Computed values

Q: What does DFT (PBEsol) give for PdNiGe2 (P2_1/m, #11)?
A: The first-shell ⟨d⟩ at the Ge site is 2.529 Å.